Simulation summary

Calculations on a Zn atom (with a share of the trapped electrons; neighbours O at 1.91, 1.93 and 2.45 Å; nearest metal Ga at 2.39 Å; 2.9 Å from the defect) at interstitial H (charge -1; as a hydroxyl; nearest metals Ga at 2.5 Å, Zn at 2.6 Å, Ga at 2.7 Å, Zn at 2.7 Å and Zn at 2.9 Å) in amorphous Ga-Zn oxide (Ga:Zn = 2:1) with DFT (r2SCAN) (remark: a learned potential made the glass; metals trap two of the electrons; includes a lasting rearrangement of the glass) yield a gain of s electrons in the atom's sphere (relative to the same atom without the defect) of 0.05.
With DFT (r2SCAN), we obtain for an In atom (with a share of the trapped electrons; neighbours O at 2.12 and 2.40 Å; nearest metal Zn at 3.06 Å; 2.96 Å from the defect) at interstitial H (charge -1; as a hydroxyl; nearest metals Ga at 2.4 Å, Zn at 2.6 Å, In at 3.0 Å, Ga at 3.1 Å and Ga at 3.5 Å) in a-In–Ga–Zn–O with cation ratio In:Ga:Zn = 1:2:1 (remark: a learned potential made the glass; it may ionize in a larger cell; metals trap two of the electrons, and in HSE06 such forms are almost never as stable as charge +1) a gain of s electrons in the atom's sphere (relative to the same atom without the defect) of 0.35.
Calculations on a Zn atom (with a share of the trapped electrons; neighbours O at 1.94, 1.97 and 2.01 Å; nearest metal In at 2.88 Å; 4.53 Å from the defect) at interstitial H (charge -1; as a hydroxyl; nearest metals Zn at 2.5 Å, In at 2.7 Å, In at 2.9 Å, In at 2.9 Å and In at 3.1 Å) in amorphous In-Zn oxide (In:Zn = 5:1) with DFT (r2SCAN) (remark: a learned potential made the glass; it may ionize in a larger cell; metals trap two of the electrons, and in HSE06 such forms are almost never as stable as charge +1; includes a lasting rearrangement of the glass) yield a gain of s electrons in the atom's sphere (relative to the same atom without the defect) of 0.05.
Calculations on an In atom (with a share of the trapped electrons; neighbours O at 2.06, 2.15 and 2.33 Å; nearest metal Zn at 2.61 Å; 5.18 Å from the defect) at interstitial H (charge -1; as a hydroxyl; nearest metals Zn at 2.3 Å, Zn at 2.3 Å, Zn at 2.5 Å, Zn at 2.5 Å and In at 2.6 Å) in non-crystalline In-Zn oxide of metal composition In:Zn = 1:5 with DFT (r2SCAN) (remark: a learned potential made the glass; it may ionize in a larger cell; metals trap two of the electrons, and in HSE06 such forms are almost never as stable as charge +1) yield a gain of s electrons in the atom's sphere (relative to the same atom without the defect) of 0.17.
Calculations on an In atom (with a share of the trapped electrons; neighbours O at 2.09, 2.38, 2.38, 2.39 and 2.48 Å; nearest metal Zn at 2.75 Å; 2.98 Å from the defect) at interstitial H (charge -1; as a hydroxyl; nearest metals Zn at 2.4 Å, Zn at 2.5 Å, Zn at 2.8 Å, Zn at 2.8 Å and Zn at 2.8 Å) in non-crystalline In-Zn oxide of metal composition In:Zn = 1:1 with DFT (r2SCAN) (remark: a learned potential made the glass; it may ionize in a larger cell; metals trap two of the electrons, and in HSE06 such forms are almost never as stable as charge +1) yield a gain of s electrons in the atom's sphere (relative to the same atom without the defect) of 0.15.
Calculations on a Zn atom (with a share of the trapped electrons; neighbours O at 2.07, 2.14, 2.19 and 2.27 Å; nearest metal Zn at 2.73 Å; 1.46 Å from the defect) at an O vacancy (charge 0; the missing O was bonded to 2 In and 2 Zn; nearest metals Zn at 1.4 Å, Zn at 1.5 Å, In at 2.4 Å, In at 2.6 Å and Zn at 3.6 Å) in a-In–Ga–Zn–O with cation ratio In:Ga:Zn = 3:1:1 with DFT (r2SCAN) (remark: a learned potential made the glass) yield a gain of s electrons in the atom's sphere (relative to the same atom without the defect) of 0.06.
Calculations on a Ga atom (with a share of the trapped electrons; neighbours O at 1.86, 1.93 and 2.14 Å; nearest metal Zn at 2.33 Å; 1.82 Å from the defect) at an O vacancy holding one H (charge -1; as H on metal; the missing O was bonded to 1 In, 1 Ga and 2 Zn; nearest metals Ga at 1.8 Å, Zn at 1.8 Å, In at 2.4 Å, Zn at 2.4 Å and Ga at 2.6 Å) in a-In–Ga–Zn–O with cation ratio In:Ga:Zn = 3:2:1 with DFT (r2SCAN) (remark: a learned potential made the glass; it may ionize in a larger cell; metals trap two of the electrons, and in HSE06 such forms are almost never as stable as charge +1) yield a gain of s electrons in the atom's sphere (relative to the same atom without the defect) of 0.16.
With DFT (r2SCAN), we obtain for an In atom (with a share of the trapped electrons; neighbours O at 2.10, 2.15, 2.22 and 2.37 Å; nearest metal Zn at 2.77 Å; 1.71 Å from the defect) at an O vacancy (charge 0; the missing O was bonded to 2 In, 1 Ga and 1 Zn; nearest metals In at 1.7 Å, Zn at 1.9 Å, Ga at 2.1 Å, In at 2.7 Å and Zn at 3.7 Å) in a-In–Ga–Zn–O with cation ratio In:Ga:Zn = 2:1:3 (remark: a learned potential made the glass) a gain of s electrons in the atom's sphere (relative to the same atom without the defect) of 0.11.
With DFT (r2SCAN), we obtain for a Zn atom (with a share of the trapped electrons; neighbours O at 2.03, 2.10 and 2.16 Å; nearest metal Ga at 2.45 Å; 1.16 Å from the defect) at an O vacancy (charge 0; the missing O was bonded to 1 Ga and 3 Zn; nearest metals Zn at 1.2 Å, Ga at 1.4 Å, Zn at 3.0 Å, Zn at 3.2 Å and Ga at 3.2 Å) in amorphous In-Ga-Zn oxide (In:Ga:Zn = 1:3:2) (remark: a learned potential made the glass; includes a lasting rearrangement of the glass) a gain of s electrons in the atom's sphere (relative to the same atom without the defect) of 0.14.
Calculations on an In atom (with a share of the trapped electrons; neighbours O at 2.12, 2.16, 2.24 and 2.29 Å; nearest metal In at 3.07 Å; 1.69 Å from the defect) at an O vacancy (charge 0; the missing O was bonded to 4 In; nearest metals In at 1.7 Å, In at 1.9 Å, In at 2.3 Å, In at 2.4 Å and Ga at 3.5 Å) in non-crystalline In-Ga oxide of metal composition In:Ga = 2:1 with DFT (r2SCAN) (remark: a learned potential made the glass; it may ionize in a larger cell) yield a gain of s electrons in the atom's sphere (relative to the same atom without the defect) of 0.09.
Calculations on an In atom (with a share of the trapped electrons; neighbours O at 2.07, 2.18, 2.28 and 2.38 Å; nearest metal Ga at 2.72 Å; 1.48 Å from the defect) at an O vacancy holding one H (charge -1; as H on metal; the missing O was bonded to 1 In and 3 Ga; nearest metals In at 1.5 Å, Ga at 1.7 Å, Ga at 2.1 Å, Ga at 2.7 Å and Ga at 3.0 Å) in non-crystalline In-Ga oxide of metal composition In:Ga = 1:1 with DFT (r2SCAN) (remark: a learned potential made the glass; metals trap two of the electrons, and in HSE06 such forms are almost never as stable as charge +1; includes a lasting rearrangement of the glass) yield a gain of s electrons in the atom's sphere (relative to the same atom without the defect) of 0.19.
Calculations on an In atom (with a share of the trapped electrons; neighbours O at 2.11, 2.16 and 2.39 Å; nearest metal In at 3.10 Å; 3.88 Å from the defect) at an O vacancy holding one H (charge -1; as H on metal; the missing O was bonded to 2 In and 2 Zn; nearest metals Zn at 1.9 Å, In at 2.1 Å, Zn at 2.4 Å, In at 2.5 Å and Zn at 2.9 Å) in non-crystalline In-Zn oxide of metal composition In:Zn = 1:2 with DFT (r2SCAN) (remark: a learned potential made the glass; it may ionize in a larger cell; metals trap two of the electrons, and in HSE06 such forms are almost never as stable as charge +1; includes a lasting rearrangement of the glass) yield a gain of s electrons in the atom's sphere (relative to the same atom without the defect) of 0.19.
With DFT (r2SCAN), we obtain for a Ga atom (with a share of the trapped electrons; neighbours O at 1.85, 1.89 and 2.00 Å; nearest metal Ga at 2.56 Å; 1.57 Å from the defect) at an O vacancy (charge 0; the missing O was bonded to 1 In, 2 Ga and 1 Zn; nearest metals Ga at 1.6 Å, Ga at 1.6 Å, In at 2.2 Å, Zn at 2.4 Å and In at 3.7 Å) in amorphous In-Ga-Zn oxide (In:Ga:Zn = 2:1:1) (remark: a learned potential made the glass) a gain of s electrons in the atom's sphere (relative to the same atom without the defect) of 0.09.
Calculations on a Ga atom (with a share of the trapped electrons; neighbours O at 1.89, 1.90 and 2.00 Å; nearest metal Ga at 2.65 Å; 1.51 Å from the defect) at an O vacancy (charge 0; the missing O was bonded to 2 Ga and 2 Zn; nearest metals Ga at 1.5 Å, Ga at 1.6 Å, Zn at 2.5 Å, Zn at 2.8 Å and Zn at 3.3 Å) in a-In–Ga–Zn–O with cation ratio In:Ga:Zn = 1:1:4 with DFT (r2SCAN) (remark: a learned potential made the glass; includes a lasting rearrangement of the glass) yield a gain of s electrons in the atom's sphere (relative to the same atom without the defect) of 0.11.